Crystal, Space group, System, Method, Remark, Result
Cu2CoSn, F-43m, on the lattice of Au2CoSn, PBEsol, -, net magnetization 0.30 μ_B/atom
intermetallic FeMnPtAu₅, Pmm2, -, PBEsol+DMFT, -, maximum PM-phase persistent d-shell moment 4.040 Bohr magnetons; largest instantaneous d-shell magnetic moment 4.120 Bohr magnetons
Sc₂SbS, R-3m, -, GAM, -, density of states within about 0.2 eV of the Fermi energy 0.564 states/eV per atom; mean carrier speed at the Fermi energy 4.155 10⁵ m/s
intermetallic LaPtGa₅, P4/mmm, -, PBEsol, doubtful, density of states within about 0.2 eV of the Fermi energy 0.433 states/eV per atom
BiNi₂GaO₆ (bismuth nickel gallium oxide), R3, -2.4% biaxial strain in the (11-20) plane, MACE-MPA-0 (machine-learned potential), -, E_strained − E_unstrained 12.05 meV per atom; avg. in-plane stress (+ = tension) -7.316 GPa
SrPbSn₂O₆ (strontium lead tin oxide), I-42m, +1.5% biaxial strain in the (100) plane, PET-MAD-S 1.6 (machine-learned potential), -, V/N 13.6 Å^3/atom
PtP (platinum phosphide), R-3m, -3% biaxial strain in the (0001) plane, r²SCAN, -, theoretical E_g 0.00 eV
C₁₇H₁₅NO₄, P1, at 3 GPa, DD-RSH-CAM, -, theoretical lowest direct bandgap 4.681 eV